Calculated properties

* Sn2Fe3Mn3 in No. 99: GGA-PBEsol ρ_calc 8.887 g/cm³, average nearest-neighbour interatomic distance 2.635 angstrom, a-axis lattice constant 3.773 angstrom, unit cell dimension c 7.480 angstrom, average of the 12 shortest interatomic distances from the Fe site 2.651 angstrom